[AM05] In₃La₃RhSi₂ (space group P31m), neutral In_La, vs. pure elements, 27 atoms/cell (remark: doubtful: it includes the strain energy of another functional's geometry): ΔEf = 2.28 eV
[DFT-r2SCAN] CdF2 (space group P42/mnm), Ga substituting for Cd, 1 in 8: lattice parameter a = 5.080 Å, c = 3.465 Å, mean distance between the dopant and its 6 nearest neighbours = 1.927 Å, volumetric strain based on volume per atom = -2.328 %